Calculated properties

crystal & space group & system & functional & remark & result \\
\hline
orthorhombic Ba4Li3AgAs4 & Imm2, #44 & - & PET-OMat-S+D3(BJ) (machine-learned potential) & - & arithmetic mean of the Voigt and Reuss shear moduli 30.59 GPa; Hill-averaged Young's modulus 73.89 GPa; Hill-averaged Poisson ratio 0.208; longitudinal sound speed in the polycrystalline material 4.037 km s⁻¹; shear sound speed (polycrystalline) 2.452 km s⁻¹; Debye characteristic temperature from elastic data 270.2 K \\
TiIrAgCu & F-43m & - & GGA-PBEsol & without LO-TO splitting & highest-frequency Γ mode without LO–TO splitting 243 cm-1 \\
monoclinic AlNbO4 & P2/c, #13 & - & SOGGA & - & energy per atom referenced to the C2/m structure 15.05 meV atom⁻¹ \\
SrLaN4 & C2 & - & HSE06 hybrid DFT & - & electronic DOS in a window of about ±0.2 eV centered on the Fermi energy 0.370 states/eV per atom \\
tetragonal LaRuSi3 & I4mm, #107 & - & GGA-PBEsol & - & mean atomic volume 17.7 Å³ per atom \\
VMoN & P4/nmm & - & SG4 & - & theoretical band gap Eg 0.00 eV \\
monoclinic Ba3Zn2P4 & C2/m, #12 & - & MACE-MPA-0 (machine-learned potential) & - & bulk modulus 48 GPa \\
monoclinic LaScTa2O8 & C2, #5 & lattice parameters set to LaLuTa2O8 values & PBE0-1/3 & without LO-TO splitting & highest-frequency Γ mode without LO–TO splitting 804 cm-1 \\
In7P4As3 & R3m & - & HSE06 hybrid DFT & - & theoretical band gap Eg 0.88 eV \\
1T-HfSe2 & P-3m1 & +0.8% uniaxial strain along [1-100] & DFT-LDA & - & lowest optical phonon frequency at Γ (imaginary shown as negative) 100.5 cm-1 \\
orthorhombic TaNb2Sb3 & Imm2, #44 & pressure: 6 GPa & MACE-MPA-0 (machine-learned potential) & - & mean atomic volume 20.7 Å³ per atom \\
monoclinic In6Al2Sb5As3 & Cm, #8 & - & r2SCAN meta-GGA & doubtful: the gap is so narrow that the bands may be inverted & me* 0.03 m₀ \\